Computed values

## hydroxylated α-cristobalite SiO2(101) (single silanols, 4.9 OH/nm²), band of the O-H stretch of weakly hydrogen-bonded OH bonded to Si (one mode per cell) at the reacting site before the step O-SiMe3* + SiH2Cl2 → O-SiH2Cl* + SiMe3Cl (earlier: SiMe3(NMe2) binds at O-H and loses NMe2 as HNMe2), in-plane cell area of 1.6 nm²
rev-vdW-DF2 results
remark: not checked against measurements
infrared intensity (per cell, field normal to the surface): 16 km/mol